| Crystal | Space group | Theory | Energy above the convex hull [meV/atom] | Cohesive energy Ec [eV per atom] | Crystal density [g/cc] |
|---|---|---|---|---|---|
| KAgYCl₅ | C2/c, #15 | r2SCAN+rVV10 | 57 | 3.95 | 3.01 |